Crystal	Symmetry	Case	Functional	Result	measured
cinnabar-type mercury selenide	-	gap: HSE06, wavelength: 589, thickness: 500	HSE06 (with r²SCAN's spin-orbit coupling added)	calculated band gap with SOC 1.40 eV; calculated Eg^dir − Eg (with SOC) 0.03 eV	HgSe (F-43m): band gap = 0.0 eV (zero-gap material)
CsAgSn3	I4mm, #107	-	r²SCAN+rVV10	volumetric mass density 6.60 g/cc; energy relative to the most stable decomposition products 50 meV atom⁻¹; cohesive energy of the solid 3.04 eV/atom; DOS at EF 0.44 per eV per atom	-
ScOsSi	Pnma, #62	-	DFT-r2SCAN	shear modulus μ 62 GPa; elastic modulus 167 GPa	-
Nd2Co13Ru4	R3m, #160	-	DFT-r2SCAN	formation enthalpy 0.06 eV/atom	-